Calculated properties

Q: What does PET-OMat-S (machine-learned potential) give for Y8C2BiSb3 (Amm2)?
A: The volume is 26 Å³ per atom.

Task: estimate the r2SCAN result for ordered Sn0.2Ge0.8Se (Immm) (under uniaxial strain of -2% in the [001] direction).
Answer: volume 23 Å³ per atom

Task: estimate the SCAN result for RaAs2O6 (P-31m).
Answer: volume 14 Å³ per atom

Q: What does PET-OMat-S (machine-learned potential) give for ordered Mg0.5Cd0.25Zn0.25S (P1)?
A: The volume is 23 Å³ per atom.